Simulation summary

## BaS$_{2}$ (barium disulfide) (Cmce)
PBE+D3 results
calculated lowest direct band-gap energy E$_{dir}$: 2.004 eV